Simulation summary

A thin film exposing the (100) face of BaNi2Si (about 10 Å thick) was studied in optPBE-vdW, where its calculated electronic band gap equals 0.0 eV. A sheet of Fe2Te (P-3m1) (1 layer) was studied in LDA, where its density of states within about 0.2 eV of the Fermi energy equals 0.815 states/eV per atom, its spin polarization P close to the Fermi level equals 23.25 % and its largest on-site spin moment equals 2.030 μ_B.